At the r2SCAN level, a neutral native O interstitial (O(i)) in Y2TaNbO8 (C2) (24 atoms per supercell) shows a maximum host-atom displacement Δr_max of 0.591 Å.
At the PBEsol level, a neutral native Te interstitial (Te(i)) in YLaSb2Te2 (P4mm) (24 atoms per supercell) shows a maximum host-atom displacement Δr_max of 1.153 Å.
At the PBE level, a neutral O vacancy (site 5 of 6) in HfZr3O8 (Pmm2) (24-atom cell) shows a maximum host-atom displacement Δr_max of 0.097 Å.
At the PBE level, a neutral native Br interstitial (Br(i)) in rocksalt silver monobromide (Fm-3m) (32 atoms per supercell) shows a maximum host-atom displacement Δr_max of 0.770 Å.
At the rev-vdW-DF2 level, a neutral Mo interstitial in 2H-MoTe2 (P63/mmc) (24-atom cell) shows a maximum host-atom displacement Δr_max of 1.494 Å.
According to PBEsol, neutral H in an interstitial position (H(i)) in manganese monoselenide (MnSe) (R-3m) (28 atoms per supercell) has a maximum host-atom displacement Δr_max of 0.473 Å.
At the PBE level, a neutral native Al interstitial (Al(i)) in dhcp aluminium (48 atoms per supercell) shows a maximum host-atom displacement Δr_max of 1.178 Å.
At the r²SCAN+D3(BJ) level, a neutral native Sn interstitial (Sn(i)) in NbSnS4 (P3m1) (24 atoms per supercell) shows a maximum host-atom displacement Δr_max of 0.473 Å.
According to PBE, a neutral native Sb interstitial (Sb(i)) in rosiaite-type strontium metaantimonate (27 atoms per supercell) has a maximum host-atom displacement Δr_max of 2.014 Å.
At the PBEsol level, a neutral native P interstitial (P(i)) in Al3InP4 (P-43m) (32 atoms per supercell) shows a maximum host-atom displacement Δr_max of 1.039 Å.
At the PBEsol level, a neutral native Re interstitial (Re(i)) in ReSTe (I-4m2) (24 atoms per supercell) shows a maximum host-atom displacement Δr_max of 0.789 Å.
At the LDA level, a neutral native Br interstitial (Br(i)) in rubidium bromide (RbBr) (P4/mmm) ((001)-oriented, in-plane biaxial strain of +1%, supercell size 32 atoms) shows a maximum host-atom displacement Δr_max of 0.839 Å.
At the r2SCAN level, neutral H in an interstitial position (H(i)) in silicon(IV) oxide (SiO2) (P1) (24 atoms per supercell) shows a maximum host-atom displacement Δr_max of 0.006 Å.
According to PBEsol, a neutral O interstitial in As2FeAlO6 (R3m) (40-atom cell) has a maximum host-atom displacement Δr_max of 0.106 Å.
At the PBEsol level, a neutral native In interstitial (In(i)) in indium(II) telluride-II (32 atoms per supercell) shows a maximum host-atom displacement Δr_max of 0.387 Å.
At the r2SCAN level, a neutral native Ta interstitial (Ta(i)) in YLuTa2O8 (C2) (24 atoms per supercell) shows a maximum host-atom displacement Δr_max of 0.296 Å.
According to PBEsol, a neutral C interstitial in rhombohedral Sb (R-3m) (32-atom cell) has a maximum host-atom displacement Δr_max of 0.733 Å.
According to r2SCAN, neutral H in an interstitial position (H(i)) in ZrSnS4 (Imma) (24 atoms per supercell) has a maximum host-atom displacement Δr_max of 0.188 Å.
According to PBEsol, a neutral Cu interstitial in InGa4AlSb6 (R3) (24-atom cell) has a maximum host-atom displacement Δr_max of 0.124 Å.
At the PBEsol level, neutral Li in an interstitial position (Li(i)) in ZrPtSi (F-43m) (24 atoms per supercell) shows a maximum host-atom displacement Δr_max of 0.071 Å.
At the PBE level, a neutral O monovacancy (V(O)) (site 1 of 2) in YSi2TaO8 (I-4m2) (36 atoms per supercell) shows a maximum host-atom displacement Δr_max of 0.168 Å.
According to PBE+D3(BJ), a neutral P interstitial in AlPS2Se2 (P-4) (24-atom cell) has a maximum host-atom displacement Δr_max of 0.935 Å.
At the r2SCAN level, neutral O in an interstitial position (O(i)) in AlB2-type tantalum diboride (24 atoms per supercell) shows a maximum host-atom displacement Δr_max of 0.267 Å.
According to PBEsol, a neutral native O interstitial (O(i)) in CoZnO2 (P-4m2) (32 atoms per supercell) has a maximum host-atom displacement Δr_max of 0.217 Å.